AM05 predicts that a neutral Te vacancy in CsLaTe2 [R-3m] (28-atom cell, from the pure elements) (remark: doubtful: it includes the strain energy of another functional's geometry) has a defect formation energy of 3.84 eV.
PET-OMat-S (machine-learned potential) gives GaPdSc [P-62m] (remark: without LO-TO splitting) a top optical phonon of 232 cm⁻¹.
r2SCAN+rVV10 gives chromium substituting for tellurium (Cr(Te)) in alpha-TeO2 [P4_12_12] (substituted fraction x = 1/8) (remark: doubtful: it includes the strain energy of another functional's geometry) a substitution energy of -1.52 eV.
DFT-PBEsol gives a neutral vacant calcium site (Va(Ca)) (site 1 of 2) in Ga4Pt4Ca3 [I-42m] (33-atom simulation cell, with respect to the elemental phases) a defect formation energy of 2.65 eV.
PET-OMat-S (machine-learned potential) predicts that MnPbAgLiCl6 [R3] has an energy of formation of -1.29 eV per atom.
DFT-r2SCAN predicts that a neutral Zn interstitial in La2Zn4InGa3 [P-4m2] (30-atom cell, from the pure elements) (remark: doubtful) has a defect formation energy of 2.17 eV.
DFT-HSE06 predicts that the (10-10) surface of NiNbP2 [P63/mmc] (11.6 Å film) has a calculated band gap of 0.00 eV.
DFT (LDA) predicts that PtRhGe (110) [F-43m] (d_slab = 4.1 Å) has a work function of 5.39 eV.
DFT-r2SCAN gives iron substituting for manganese (Fe(Mn)) in MnKCl3 [P-1] (substituted fraction x = 1/6) a net spin moment of the cell of 1 μB and a largest spin moment on one atom of 4.393 μB.
TM predicts that a neutral vacant platinum site (Va(Pt)) in PtIrBa2Ge [P4/nmm] (30-atom simulation cell, with respect to the elemental phases) (remark: doubtful: it includes the strain energy of another functional's geometry) has a defect formation energy of 0.42 eV.
HISS predicts that Sn2Ge3Se2Te3 (11-20) [R3m] (d_slab = 8.3 Å) (remark: doubtful: it includes the strain energy of another functional's geometry) has a surface energy of 0.18 J/m².
optB88-vdW gives a neutral vacant indium site (Va(In)) (site 3 of 3) in Al3GaIn3N7 [R3m] (42-atom supercell) (remark: doubtful: the moment doesn't fit the electron count, so bands are partly filled on this k-mesh) a net spin moment of the cell of 2.127 μB and a largest spin moment on one atom of 0.495 μB.
vdW-DF-C09 gives MnAgO2 (010) [C2/m] (d_slab = 8.6 Å) (remark: not the ground state) an ionization potential of 4.00 eV.
DFT-r2SCAN predicts that a neutral niobium-on-rhodium antisite (Nb(Rh)) in Co2RhNb2 [P4/mbm] (30-atom supercell) has a density of states within about 0.4 eV of the Fermi level of 0.704 states/eV per atom.
DFT (LDA) gives a 2D form of WNbS3Se [P2_1/m] (1 ML) (remark: doubtful) a work function of 6.11 eV.
SCAN+rVV10 gives L12 TaCo3 [Pm-3m] a density of states within about 0.4 eV of the Fermi level of 0.743 states/eV per atom.